Task: estimate the DFT-r2SCAN result for Cu occupying Mo sites at the (211) twin boundary of C11b MoSi₂ (most stable site, one solute atom per 0.85 nm²).
Answer: distance between the copper solute and its closest silicon neighbor 2.44 Å, distance between the copper solute and its closest molybdenum neighbor 2.93 Å, Bader charge on the Cu solute atom -0.06 e and Voronoi volume V_V of solute Cu 14.7 Å^3